NO on Ir(100), 1.19 nm² surface supercell / optB88-vdW//rev-vdW-DF2 / mean adsorption energy per adsorbate (negative if bound) (11.8 per nm²) -2.33 eV / mean adsorption energy per adsorbate (negative if bound) (13.4 per nm²) -2.23 eV